DFT results

According to r2SCAN + T-matrix and Boltzmann transport, an interstitial Fe atom in wurtzite gallium mononitride (orientation-averaged, defect charge +3, spin moment 5 μ_B, concentration 1·10²⁰ cm⁻³, neglecting scattering by free electrons and holes) (remark: this method missed its lab check on dopants that give free carriers; the defect's scattering is probably a little low; leaves out scattering by the defect's spin or reorientation) has a lattice thermal conductivity at 300 K (with only the defect's force-constant change, as if it had no mass) of 103 W/(m K).
According to DFT (r2SCAN), substitutional hydrogen on an oxygen site, H_O, in amorphous indium silicon zinc oxide (In:Si:Zn = 3:1:2) (mean across sites) (remark: a learned potential made the glass; not checked against measurements) has a reaction energy per H of filling the vacancy from H2 gas (negative if favourable) (charge 0 when empty and +1 when filled, Fermi level at the conduction band minimum) of -0.49 eV and a reaction energy per H of filling the vacancy from H2 gas (negative if favourable) (charge +2 when empty and +1 when filled, Fermi level at the conduction band minimum) of -0.35 eV.